Calculated properties

Formula	Space group	System	Theory	Remark	Result
TiMnTe₄	No. 164	(0001) biaxial strain, ε_∥ = +3%, ε_⊥ = 0	r2SCAN+rVV10	-	density of electronic states g(E) within roughly 0.2 eV on either side of the Fermi level 0.510 states/eV per atom; near-E_F spin polarization 60.92 %; largest atomic spin magnetic moment 3.657 μB; energy relative to the unstrained structure 13.75 meV/atom; average in-plane stress (tensile positive) 2.526 GPa
Zr₃Ta₃In₂	No. 107	fixed Ta₃Nb₃In₂ cell	SOGGA	-	density of electronic states g(E) within roughly 0.2 eV on either side of the Fermi level 0.729 states/eV per atom
HfMnAu6	C2/m	+2.4% uniaxial strain along [010]	r2SCAN meta-GGA	-	density of electronic states g(E) within roughly 0.2 eV on either side of the Fermi level 0.352 states/eV per atom; near-E_F spin polarization -8.66 %; largest atomic spin magnetic moment 4.440 μB; energy relative to the unstrained structure 1.849 meV/atom; uniaxial normal stress (compression negative) 1.464 GPa
Pb₂Hg₂S₃Te	No. 47	-	SCAN	-	density of electronic states g(E) within roughly 0.2 eV on either side of the Fermi level 0.282 states/eV per atom
Nb₂CoCu	No. 139	ε_[110] = +3%, uniaxial	HSE06 hybrid DFT	-	density of electronic states g(E) within roughly 0.2 eV on either side of the Fermi level 0.716 states/eV per atom; energy relative to the unstrained structure 9.547 meV/atom; uniaxial normal stress (compression negative) 6.783 GPa
LaBi	No. 123	external pressure of 4.5 GPa	SCAN	-	density of electronic states g(E) within roughly 0.2 eV on either side of the Fermi level 0.380 states/eV per atom
NbPt₂Se₄Te₂	No. 8	ε_[010] = -1%, uniaxial	EV93	-	density of electronic states g(E) within roughly 0.2 eV on either side of the Fermi level 0.462 states/eV per atom
Ta₃Cr₂	No. 139	biaxially strained by +3.6% in the (001) plane	BEEF-vdW	-	density of electronic states g(E) within roughly 0.2 eV on either side of the Fermi level 1.154 states/eV per atom; energy relative to the unstrained structure 39.21 meV/atom; average in-plane stress (tensile positive) 10.94 GPa
Mg6SnAl	P4/mmm	on the lattice of Mg6GaAl	LAK	-	density of electronic states g(E) within roughly 0.2 eV on either side of the Fermi level 0.384 states/eV per atom
CrIr₂Sn	No. 225	-	PBEsol+SOC	-	density of electronic states g(E) within roughly 0.2 eV on either side of the Fermi level 0.777 states/eV per atom; largest atomic spin magnetic moment 2.927 μB; highest atom-resolved orbital moment m_L in absolute value 0.102 μB
Hf₂WCr₂Mo	No. 12	-	OFR2	-	density of electronic states g(E) within roughly 0.2 eV on either side of the Fermi level 0.541 states/eV per atom
Ba₄PtNi	No. 12	-	DFT (PBEsol)	-	density of electronic states g(E) within roughly 0.2 eV on either side of the Fermi level 0.479 states/eV per atom
full-Heusler FeCo₂Ge	-	-	DFT-LDA	-	density of electronic states g(E) within roughly 0.2 eV on either side of the Fermi level 1.500 states/eV per atom; mean Fermi velocity ⟨v_F⟩ 1.803 10⁵ m/s; near-E_F spin polarization -71.32 %; largest atomic spin magnetic moment 2.529 μB
HfPdSb	No. 189	biaxially strained by +0.5% in the (0001) plane	BLYP	-	density of electronic states g(E) within roughly 0.2 eV on either side of the Fermi level 0.768 states/eV per atom
WCo₂	No. 12	-	optB86b-vdW	-	density of electronic states g(E) within roughly 0.2 eV on either side of the Fermi level 1.106 states/eV per atom
Mo2Au	I4/mmm	on the lattice of Ta2Au	DFT (PBEsol)	-	density of electronic states g(E) within roughly 0.2 eV on either side of the Fermi level 1.033 states/eV per atom; mean Fermi velocity ⟨v_F⟩ 3.881 10⁵ m/s
C3Si7	Cm	+0.8% biaxial strain in the (001) plane	GFN1-xTB (tight binding)	-	density of electronic states g(E) within roughly 0.2 eV on either side of the Fermi level 0.049 states/eV per atom; energy relative to the unstrained structure 1.438 meV/atom; average in-plane stress (tensile positive) 2.004 GPa
Cr3Si-type V₃Ge	-	ε_[110] = +1.5%, uniaxial	HSE06 hybrid DFT	doubtful: the cells may differ in a second way, such as a distortion that only some of them made, so their differences needn't come from the stated change	density of electronic states g(E) within roughly 0.2 eV on either side of the Fermi level 0.827 states/eV per atom; energy relative to the unstrained structure -0.095 meV/atom; uniaxial normal stress (compression negative) 2.645 GPa
PdCd	Pm-3m	-	MS1	-	density of electronic states g(E) within roughly 0.2 eV on either side of the Fermi level 0.403 states/eV per atom
SrMgZn₂Ga₂	No. 164	-	OFR2	-	density of electronic states g(E) within roughly 0.2 eV on either side of the Fermi level 0.368 states/eV per atom
Zr₅B₄	No. 166	-	rev-vdW-DF2	-	density of electronic states g(E) within roughly 0.2 eV on either side of the Fermi level 0.711 states/eV per atom
ScAlSi2	P-3m1	on the lattice of YAlSi2	HISS	doubtful: the k-mesh, or the interpolation on it, may be too coarse	density of electronic states g(E) within roughly 0.2 eV on either side of the Fermi level 0.175 states/eV per atom
Mn4Pt2CuAg	C222	-	optB88-vdW	-	density of electronic states g(E) within roughly 0.2 eV on either side of the Fermi level 0.431 states/eV per atom; near-E_F spin polarization -4.21 %; largest atomic spin magnetic moment 3.728 μB
L12 VCo₃	-	biaxially strained by +1.6% in the (001) plane	MS2	-	density of electronic states g(E) within roughly 0.2 eV on either side of the Fermi level 0.538 states/eV per atom; mean Fermi velocity ⟨v_F⟩ 3.144 10⁵ m/s